At the HSE06 level, molybdenum at the arsenic position in As₂Se₃ (diarsenic triselenide) in C2/m, #12 (on the 4i site with 6 Se neighbours at a mean 2.68 Å) (remark: this charge state isn't settled) shows a nearest-neighbour distance dNN of Mo (neighbour: Se), charge +3 of 2.30 Å, an off-center displacement of Mo (charge state +3) of 0.04 Å, a nearest-neighbour distance dNN of Mo (neighbour: Se), charge +1 of 2.57 Å, an off-center displacement of Mo (charge state +1) of 0.16 Å, a nearest-neighbour distance dNN of Mo (neighbour: Se), charge 0 of 2.60 Å and an off-center displacement of Mo (charge state 0) of 0.17 Å.